r²SCANh gives orthorhombic ordered ZnTe₀.₅S₀.₅ (Pmc2₁) a calculated energy band gap of 2.22 eV. As measured, ZnTe0.5S0.5 (alloy) has a band gap of 2.36 eV.
HSE06+D3 gives rhombohedral CNH₆F (R3m) (+1% biaxial strain in the (0001) plane) a calculated energy band gap of 8.00 eV.
optB88-vdW gives rhombohedral BiSnSbTe₄ (R3m) a calculated energy band gap of 0.42 eV.
DD-r²SCANH gives rhombohedral BiAlO₃ (R3̄) (on the lattice of BiGaO3) a calculated energy band gap of 5.06 eV.
MN15 gives InGaPAs (Pmm2) (-1.2% uniaxial strain along [001]) a calculated energy band gap of 2.42 eV.
HSE gives hexagonal TaMoRu₃Ag₃ (P6̄m2) a calculated energy band gap of 0.00 eV.
GGA-PBEsol predicts that orthorhombic Y₂Co₂Ga (Immm) has a calculated energy band gap of 0.00 eV.
HISS+SOC predicts that hexagonal Ti₆ZnSb₂ (P6̄2m) has a calculated energy band gap of 0.00 eV.
LDA (VWN) gives tetragonal ZrTiNi₂Ge₄ (P4mm) a calculated energy band gap of 0.00 eV.
HSE gives monoclinic CoAlSi (P2₁/m) (at 6 GPa) a calculated energy band gap of 0.00 eV.
OFR2 gives rhombohedral Al₂W₅ (R3̄m) a calculated energy band gap of 0.00 eV.
HSE12+SOC predicts that V2PdN (R-3m) has a calculated energy band gap of 0.00 eV.